DFT results

HSEsol predicts that GaAlAsP (#6) (remark: doubtful: it includes the strain energy of another functional's geometry) has a mixing enthalpy with respect to Pmn21 GaAlAs₂ and Pmn21 GaAlP₂ of 7.225 meV/atom.